Task: estimate the PBEsol result for Ca2LaTaO6 (space group No. 148).
Answer: directionally averaged hole effective mass (harmonic mean) 2.749 m_0, polycrystalline shear modulus in the Voigt-Reuss-Hill approximation 63.00 GPa, Young's modulus E in the Hill approximation 163.2 GPa, elastic tensor component C11 246.6 GPa and elastic tensor component C12 114.3 GPa

Q: What does rVV10 give for YInI4 (space group No. 12)?
A: The directionally averaged hole effective mass (harmonic mean) is 0.439 m_0, the polycrystalline shear modulus in the Voigt-Reuss-Hill approximation is 7.12 GPa, the Young's modulus E in the Hill approximation is 18.30 GPa and the Poisson's ratio (Voigt–Reuss–Hill average) is 0.284.

Q: What does SCAN give for Ga2BAlN3As (space group Pm)?
A: The directionally averaged hole effective mass (harmonic mean) is 0.344 m_0.

Task: estimate the r2SCAN+D3(BJ)-ATM result for LuTaO4 (space group No. 12) (remark: doubtful).
Answer: directionally averaged hole effective mass (harmonic mean) 5.666 m_0